Compound  System  Functional  Remark  Result
low-density a-InGaZnO₄ model with ρ = 5.24 g·cm⁻³  O atom (bonded to 2 In and 2 Zn at 1.98 to 2.19 Å), defect-free, quenched sample 2  HSE06 on r2SCAN geometries  such values missed their lab check; a learned potential made the glass  quadrupole coupling C_Q of ¹⁷O -2.25 MHz
amorphous In-Ga-Zn oxide (In:Ga:Zn = 3:1:2)  O atom (bonded to 2 In and 2 Zn; 3.08 Å from the defect) at an O vacancy holding one H (charge +1; as H on metal; the missing O was bonded to 1 In, 1 Ga and 2 Zn; nearest metals Zn at 2.0 Å, Zn at 2.0 Å, In at 2.5 Å, Ga at 2.9 Å and Ga at 3.2 Å)  LAK on r2SCAN geometries  such values missed their lab check; a learned potential made the glass; the sign means little, as η is near 1  quadrupole coupling C_Q of ¹⁷O -1.34 MHz
amorphous In-Ga-Zn-O (In:Ga:Zn = 2:2:1)  O atom (neighbours In at 2.08 Å (which has 6 O), In at 2.13 Å (5 O), In at 2.14 Å (6 O), In at 2.55 Å (6 O); 2.46 Å from the defect) at interstitial H (charge -1; as H on metal; nearest metals In at 1.9 Å, In at 2.0 Å, Ga at 2.8 Å, Ga at 3.0 Å and In at 3.3 Å)  r2SCAN meta-GGA  such values missed their lab check; a learned potential made the glass; usually not the lowest form at this charge  quadrupole coupling C_Q of ¹⁷O 2.88 MHz; field-gradient asymmetry η 0.21
non-crystalline In-Zn oxide of metal composition In:Zn = 1:3  O atom (bonded to 2 In and 2 Zn; 2.70 Å from the defect) at an O vacancy (charge 0; the missing O was bonded to 3 In and 1 Zn; nearest metals In at 2.0 Å, In at 2.0 Å, In at 2.7 Å, Zn at 2.7 Å and Zn at 2.9 Å)  r2SCAN meta-GGA  such values missed their lab check; a learned potential made the glass; it may ionize in a larger cell  quadrupole coupling C_Q of ¹⁷O -2.25 MHz; field-gradient asymmetry η 0.37